rhombohedral InGaZnO4 (R3m) with Nb substituting for 11.1% of the In (1.4×10²¹ dopants per cm³) (non-SOC calculation, crystal with distinct Ga and Zn layers, ordered array of charge-neutral dopants, local symmetry C_s, undoped lattice constants from r2SCAN) was studied in HSE06 on r²SCAN geometries (remark: not checked against measurements; another form is close in energy, and other methods may prefer it), where its mean energy of the second-lowest minority-spin Nb d level in the conduction band (above the valence band edge) equals 5.85 eV, its bottom of the second-lowest minority-spin Nb d level in the conduction band (above the valence band edge) equals 5.37 eV, its top of the second-lowest minority-spin Nb d level in the conduction band (above the valence band edge) equals 6.12 eV, its filling of the second-lowest minority-spin Nb d level in the conduction band equals 0.0 % and its share on Nb of the second-lowest minority-spin Nb d level in the conduction band equals 52 %.